[HSE06] O vacancy near the interface of SiO2 on relaxed Si0.75Ge0.25(001), 3.1 Å into the amorphous SiO2 from interface 1, at a site bonded to 2 Si (remark: one site in one model; one charge is only metastable; not converged with the cell's size; this method missed its lab check): mass-weighted structural difference between the equilibrium geometries in charge states +2 and +1 = 5.3 amu^½ Å
[HSE06] interstitial H near the interface of SiO2 on Ge(001), 7.2 Å into the Ge from interface 2, bonded to 2 Ge at charge +1, bonded to 1 Ge at charge -1 (remark: one site in one model; this method missed its lab check; includes rebonding): mass-weighted structural difference between the equilibrium geometries in charge states +1 and -1 = 9.0 amu^½ Å
[DD-r2SCAN] C in Fd-3m, Mg on C's site next to a vacancy of C, net spin 0 μB at charge 0 and 1 μB at charge -1, in a metastable form at charge -1 (remark: may be a broken-symmetry spin state): generalised configuration coordinate offset ΔQ between the 0 and -1 charge states = 0.49 amu^½ Å, largest shift in atomic position between the relaxed 0 and -1 charge states = 0.06 Å
[HSE06] interstitial O near the interface of orthorhombic Hf0.5Zr0.5O2(100) on amorphous Al2O3, 4.1 Å into the amorphous Al2O3 from interface 1, bonded to 3 Al at charge 0, bonded to 3 Al at charge -2 (remark: one site in one model; the defect moves or rebonds away from this site; this method missed its lab check; includes rebonding): mass-weighted structural difference between the equilibrium geometries in charge states 0 and -2 = 14.3 amu^½ Å
[HISS] alpha-aluminum oxide, substitutional As on the Al site, net spin 1 μB at charge -3 and 0 μB at charge -4, in a metastable form at charge -3 (remark: one charge is never the lowest (negative U); an unsure charge correction): generalised configuration coordinate offset ΔQ between the -3 and -4 charge states = 5.58 amu^½ Å, largest shift in atomic position between the relaxed -3 and -4 charge states = 0.57 Å
[HISS] gallium nitride (GaN), H-P pair (H_{i}–P_{N}), net spin 1 μB at charge 0 and 0 μB at charge -1, in a metastable form at charge -1 (remark: one charge is never the lowest (negative U)): generalised configuration coordinate offset ΔQ between the 0 and -1 charge states = 2.35 amu^½ Å, largest shift in atomic position between the relaxed 0 and -1 charge states = 0.54 Å
[DD-r2SCAN] A-type lanthana, substitutional Cu on the La site, net spin 2 μB at charge +2 and 1 μB at charge +1 (remark: it has rearranged away from the named sites; the same atoms are lower as another defect): generalised configuration coordinate offset ΔQ between the +2 and +1 charge states = 3.68 amu^½ Å, largest shift in atomic position between the relaxed +2 and +1 charge states = 0.18 Å
[HISS] 4H-silicon carbide, vacancy-Ge pair (Va_{C}–Ge_{Si}), on the hexagonal site of Si and the quasi-cubic site of C, net spin 1 μB at charge +1 and 0 μB at charge 0: generalised configuration coordinate offset ΔQ between the +1 and 0 charge states = 2.07 amu^½ Å, largest shift in atomic position between the relaxed +1 and 0 charge states = 0.17 Å